Calculated properties

Crystal; Case; Theory; Remark; Segregation energy, E_seg, with the solute at an interstitial site in bulk RuAl as reference (negative for attraction) [eV]
Σ5 (310)[001] symmetric tilt grain boundary in CsCl-type RuAl containing interstitial B; most stable interstitial site, one solute atom per 0.84 nm²; r2SCAN meta-GGA; not checked against measurements; -1.36